{"formula": "Hf2PtS3Se3", "sg": "No. 156", "xc": "r2SCAN+rVV10", "remark": "without LO-TO splitting", "top optical phonon [cm⁻¹]": 330}